Calculated properties

With HSE06 on r²SCAN geometries, we obtain for an In atom (bonded to 5 O; 2.96 Å from the defect) at interstitial H (charge +1; as a hydroxyl; nearest metals Zn at 2.3 Å, Zn at 2.4 Å, Zn at 2.8 Å, Zn at 2.9 Å and In at 2.9 Å) in a-InGaZnO (In:Ga:Zn = 1:3:6) (remark: such values missed their lab check, which had only other elements; a learned potential made the glass) a quadrupole coupling C_Q of ¹¹⁵In of 89 MHz.
With PBEsol on r²SCAN+rVV10 geometries, we obtain for a freestanding (100)-oriented film of TiO2 in the α-PbO2 structure (Pbcn, 6 cation layers thick) (Miller indices referred to a 4.5 × 5.5 × 4.9 Å cell, 1 H2O adsorbed per 27 Å² surface cell on each side) (remark: not checked against measurements; these methods wrongly put other TiO2 phases below rutile) an energy relative to the bulk rutile (P42/mnm) phase and free H2O at 0 K of 112.1 meV per cation and an energy of the crystal that it was cut from relative to the bulk rutile (P42/mnm) phase of -23.0 meV per cation.
Calculations on an N atom (in C6H18N3Ti; bonded to 2 C and Ti, and to Ga of the surface) of the adsorbed product of the step O-H* + Ti(NMe2)4 → O-Ti(NMe2)3* + HNMe2 on hydroxylated (010) face of beta-Ga2O3 bearing 5.8 terminal and 5.8 bridging OH groups per square nanometer (adsorbed at a surface density of 0.73 × 10¹⁴ per cm²) with PBEsol ΔSCF on r²SCAN+rVV10 geometries (remark: not checked against measurements; the product may have lower forms) yield a core-level N 1s binding-energy shift (relative to N bonded to 2 C and Ti in gaseous Ti(NMe2)4) of -0.06 eV.
Calculations on gaseous BH2(SiMe3) (name: (trimethylsilyl)borane) with G0W0@ωB97X-D3(BJ)//ωB97X-D3(BJ) yield a binding energy of occupied level 1 (counted from the highest, with levels of like energy grouped) of 10.0 eV, a binding energy of occupied level 2 (counted from the highest, with levels of like energy grouped) of 10.9 eV, a binding energy of occupied level 3 (counted from the highest, with levels of like energy grouped) of 12.7 eV, a binding energy of occupied level 4 (counted from the highest, with levels of like energy grouped) of 13.6 eV, a binding energy of occupied level 5 (counted from the highest, with levels of like energy grouped) of 13.9 eV and a binding energy of occupied level 6 (counted from the highest, with levels of like energy grouped) of 14.4 eV.
With r²SCAN+rVV10, we obtain for the reaction O-H* + SiHMe3 → O-SiMe3* + H2 (first ligand exchange) on α-cristobalite SiO2(101) with 4.9 single silanols per nm² (1.63 nm² cell) a length of the new Si-O bond in the product of 1.67 Å.
Calculations on a nearest-neighbor Mn_Ga–Va_Ga pair in wurtzite GaN (charge -3, spin 2, about Cs symmetry, nucleus: Ga with 4 N at 1.92 to 1.96 Å, 3.24 Å from the atom with the most spin, mean of 2 alike) with HSE06 (remark: may be spin-contaminated) yield a quadrupole coupling eQVzz/h of ⁶⁹Ga of -10.6 MHz, a field-gradient asymmetry η of 0.23, a net spin on the atom (in its Voronoi cell) of 0.008 electrons, a net s spin on the atom (in its PAW sphere) of 0.002 electrons, a net p spin on the atom (in its PAW sphere) of 0.003 electrons and a net d spin on the atom (in its PAW sphere) of 0.002 electrons.
With r²SCAN, we obtain for P on Ru's site in amorphous Ru80P20 (mean over sites) (remark: not checked against measurements; a learned potential made the glass; some hops end in hardly any well; sites were chosen for an easy hop of the host's atom) a barrier to hop into a neighbouring Ru vacancy of 0.63 eV.
Calculations on InSb (F-43m) with Pb on 3.12% of the In sites (4.5×10²⁰ cm⁻³) (periodic array of neutral dopants, at the undoped r2SCAN+rVV10 lattice) with r²SCAN (remark: not checked against measurements) yield a mean linear lattice strain if the cell were freed of 0.225 %, a linear lattice strain per dopant density of 4.98 Å³ and a theoretical change in the band gap from the dopants' lattice strain alone of -0.041 eV.
Calculations on the reaction SiH2I2(g) → SiH2I* + I* (dissociative adsorption; SiH2I goes to the Si rest atom and I to the Si adatom) at an adatom and the nearest rest atom (bare Si and bare Si) on clean (111) surface of silicon in its 2×2 adatom reconstruction (surface cell area 1.54 nm²) with r²SCAN+rVV10 yield a zero-point correction to the activation barrier (from the adsorbed state) of -0.01 eV, a zero-point correction to the transition-state energy (relative to the separated reactants) of -0.01 eV, a zero-point correction to the adsorption energy before reaction of 0.01 eV and a zero-point correction to the reaction energy (from the separated reactants to the product) of 0.03 eV.
Calculations on a nearest-neighbor Mg_Hf–H_i pair in polar orthorhombic HfO2 (Pca21, No. 29) (charge 0, spin 1/2, about C1 symmetry, nucleus: H with 1 O at 0.98 Å, 1 Mg at 2.16 Å and 1 Hf at 2.52 Å, part of the defect, 2.99 Å from the atom with the most spin) with PBEsol on HSE06 geometries (remark: this charge is never the stable one; the electron may be partly the host's own) yield an isotropic ¹H hyperfine coupling a of -0.29 MHz, an axial ¹H hyperfine coupling b (A∥ = a + 2b) of 1.76 MHz and a net spin on the atom (in its Voronoi cell) of 0.000 electrons.
Calculations on the reaction PH2* → PH* + H* (decomposition of an adsorbed fragment; the group's H moves to a surface Ge atom that is two bonds from its site, and its P atom bonds to a surface Ge atom that is two bonds from its site) at the two atoms of one dimer (Ge-PH2 and Ge-H) on otherwise clean Ge(001)-2×1, strained by +1.5% in its plane (2.64 nm² cell) with transition-state theory on HSE06-D3(BJ)//r²SCAN+rVV10 (remark: r2SCAN+rVV10 missed its lab check on barriers; a state with two lone dangling bonds may have a lower, spin-polarized form; a structure isn't fully relaxed; its electronic state is in doubt; the path was followed in a higher electronic state) yield a log10 of the rate constant of crossing the barrier in s⁻¹ (300 °C) of -1.1, a log10 of the rate constant of crossing the barrier in s⁻¹ (400 °C) of 1.0 and a log10 of the rate constant of crossing the barrier in s⁻¹ (500 °C) of 2.5.
With harmonic transition-state theory on optB88-vdW//rev-vdW-DF2, we obtain for the reaction Ru(C6H6)(chd)* → Ru(chd)* + C6H6* on Ru(10-15) precovered with 5.9 CO per nm² (1.69 nm² cell, chd: 1,3-cyclohexadiene) (remark: the same calculation in rev-vdW-DF2 missed its lab check on clean surfaces' barriers; an adsorbate's ring lies on the surface, and has nearly left its metal; the barrier may be too high, as the path starts above the reactants' lowest state; may be too fast, as any rise to the separated fragments isn't counted) a log10 of the forward rate constant in s⁻¹ (200 °C) of 7.3, a log10 of the forward rate constant in s⁻¹ (300 °C) of 8.3 and a log10 of the forward rate constant in s⁻¹ (400 °C) of 9.0.
Calculations on an O atom (bonded to 3 Ga; 3.56 Å from the defect) at interstitial H (charge -1; as a hydroxyl; nearest metals Ga at 2.4 Å, Ga at 2.5 Å, Ga at 2.5 Å, Ga at 2.7 Å and Ga at 2.8 Å) in amorphous In-Ga mixed oxide with a molar In-to-Ga ratio of 1:5 with r²SCAN (remark: such values missed their lab check; a learned potential made the glass; metals trap two of the electrons, and in HSE06 such forms are almost never as stable as charge +1; the sign means little, as η is near 1) yield a quadrupole coupling C_Q of ¹⁷O of 4.76 MHz and a field-gradient asymmetry η of 0.96.
With HSE06 ΔSCF on r²SCAN geometries, we obtain for an In atom (with a share of the trapped electrons; neighbours O at 2.15, 2.21, 2.26, 2.41 and 2.58 Å; nearest metal Ga at 2.79 Å; 1.75 Å from the defect) at an O vacancy (charge 0; the missing O was bonded to 2 In and 1 Ga; nearest metals Ga at 1.5 Å, In at 1.8 Å, In at 2.3 Å, Ga at 3.4 Å and Ga at 3.4 Å) in amorphous In-Ga mixed oxide with a molar In-to-Ga ratio of 1:2 (remark: not checked against measurements; a learned potential made the glass) a core-level In 3d binding-energy shift (relative to its element's mean in the defect-free film) of -0.09 eV.
With r²SCAN on r²SCAN+rVV10 geometries, we obtain for a C atom (bonded to 3 H and C; C-C 1.53 Å; one of 2 alike) of intact adsorbed AlEt3 on β-Si3N4(0001) surface with 6.0 OH and 6.0 NH groups per nm² (adsorbed at a surface density of 0.67 × 10¹⁴ per cm²) (remark: the surface is metastable, as it has a lower form) a Bader charge of C (ground state) of 0.03 e, a Bader charge of C (with the core hole, counting its charge) of -1.06 e, an adsorbate's gain of Bader electrons with the core hole (which overstates the charge transfer) of 0.06 and a range of the initial-state C 1s shifts over the like atoms (highest less lowest) of 0.12 eV.
With r²SCAN, we obtain for a freestanding [100]-oriented nanowire, 1.21 nm in diameter, of Nb1 P1 (I41md, No. 109) (wire stoichiometry Nb12P12, 24 atoms in the 1D unit cell) (remark: magnetic here, unlike the bulk, perhaps spuriously; functionals differ widely on its moments; another spin state competes) a largest atomic magnetic moment of 1.15 μB, a lowest atomic magnetic moment (negative if opposed to the largest) of -0.80 μB and a net sum of the atomic magnetic moments (per 24-atom cell) of 0.07 μB.